First-principles data

[r²SCAN] BaSrBi₂O₂Te₃ (Cm): lowest Γ-point phonon frequency excluding acoustic modes (imaginary reported as negative) = 42.78 cm⁻¹
[MACE-MPA-0 (machine-learned potential)] InAl₄As₂P₃ (R3m): lowest Γ-point phonon frequency excluding acoustic modes (imaginary reported as negative) = 49.74 cm⁻¹
[HSE06] Nb₇Pt (I4/mmm): lowest Γ-point phonon frequency excluding acoustic modes (imaginary reported as negative) = 106.8 cm⁻¹
[PBEsol] BaSrHfS₄ (P2₁/m): lowest Γ-point phonon frequency excluding acoustic modes (imaginary reported as negative) = -62.31 cm⁻¹, ε∞ (isotropic average) = 5.072, directionally averaged long-wavelength refractive index = 2.252
[PET-OMAD-S (machine-learned potential)] KBC (P6₃/mmc): lowest Γ-point phonon frequency excluding acoustic modes (imaginary reported as negative) = 124.9 cm⁻¹
[r²SCAN] BaCu₂Al (R-3m): lowest Γ-point phonon frequency excluding acoustic modes (imaginary reported as negative) = 54.88 cm⁻¹
[PBEsol] TiZnNi₆ (Cmmm), using the ZrTiNi₆ cell parameters: lowest Γ-point phonon frequency excluding acoustic modes (imaginary reported as negative) = 98.41 cm⁻¹
[r²SCAN] BeMgZn₂S₄ (P-42m): lowest Γ-point phonon frequency excluding acoustic modes (imaginary reported as negative) = 94.94 cm⁻¹, ε∞ (isotropic average) = 4.879, directionally averaged long-wavelength refractive index = 2.209, birefringence (ne − no) = 0.000
[r2SCAN+rVV10] ZrMoSe₃Te (P3m1): lowest Γ-point phonon frequency excluding acoustic modes (imaginary reported as negative) = 20.91 cm⁻¹
[r²SCAN] GaAl3AsSb3 (Amm2), at 2 GPa: lowest Γ-point phonon frequency excluding acoustic modes (imaginary reported as negative) = 49.06 cm⁻¹
[PBEsol] ordered Cd₀.₅Hg₀.₅S (Pmc2₁): lowest Γ-point phonon frequency excluding acoustic modes (imaginary reported as negative) = 24.38 cm⁻¹
[r²SCAN] Li₂TlSbBr₆ (R-3): lowest Γ-point phonon frequency excluding acoustic modes (imaginary reported as negative) = 30.87 cm⁻¹
[PBEsol] SrIrSi (P4/nmm): lowest Γ-point phonon frequency excluding acoustic modes (imaginary reported as negative) = 102.8 cm⁻¹, ρph(300 K) in the ab plane = 33.63 uOhm cm, phonon-limited resistivity along the c axis at 300 K = 20.13 uOhm cm, electron-phonon coupling constant λ = 0.324, average distance an electron travels between collisions at 300 K = 7.781 nm
[MACE-MPA-0 (machine-learned potential)] CsCdTlCl₆ (P312): lowest Γ-point phonon frequency excluding acoustic modes (imaginary reported as negative) = 26.99 cm⁻¹
[PBEsol] Ta₅Au (C2/m): lowest Γ-point phonon frequency excluding acoustic modes (imaginary reported as negative) = 94.45 cm⁻¹
[SevenNet-0 (machine-learned potential)] Rb₃YBr₆ (R-3): lowest Γ-point phonon frequency excluding acoustic modes (imaginary reported as negative) = 21.98 cm⁻¹